First-principles data

Sn3Ge4S3Se4 [Cm]; rev-vdW-DF2; theoretical gap between filled and empty levels: 0.101 eV
chalcopyrite cadmium tin diarsenide [I4̄2d]; r2SCAN meta-GGA; theoretical gap between filled and empty levels: 0.017 eV
Ge₃Si₇Sn₄ [P1], Sb(Sn) (next to 1 Si and 3 Sn), 1 in 8; r2SCAN+SOC; theoretical gap between filled and empty levels: 0.000 eV
AlGa₅InSb₇ [Cm], neutral Vac(Sb) (site 5 of 7), 42-atom cell; HSE06 hybrid DFT; theoretical gap between filled and empty levels: 0.000 eV
Cd₇HgS₇Se [R3m], neutral Se(S) (site 6 of 7), 48-atom cell; DFT-LDA; theoretical gap between filled and empty levels: 0.029 eV
Y3Sc4InN8 [P-4m2], neutral N vacancy (site 4 of 4), 32-atom cell; DFT-LDA; theoretical gap between filled and empty levels: 0.000 eV
B₂ClF₉Ni₂ [P1], middle pair; vdW-DF-cx (remark: not the ground state); theoretical gap between filled and empty levels: 0.314 eV
scheelite-type CaMoO4 [I41/a], Er substituting for Mo, 1 in 8; DD-RSH-CAM; theoretical gap between filled and empty levels: 2.113 eV; net spin moment of the cell: 6 μB; largest spin moment on one atom: 2.981 μB